crystal, functional, remark, energy of the configuration with broken surface bonds relative to the lowest-energy intact one [eV]
"Rh_6 on Si(111) terminated with 1 ML CH3, counted as one CH3 per top Si atom", r²SCAN+rVV10, "this method missed its lab check; reactions weren't searched for, so a lower one may exist", 14.17
cluster of 5 platinum atoms on hydroxylated monoclinic HfO2(-111) with 2.3 terminal OH per nm² and 2.3 bridging OH per nm², r²SCAN+rVV10, "this method missed its lab check; reactions weren't searched for, so a lower one may exist", 0.07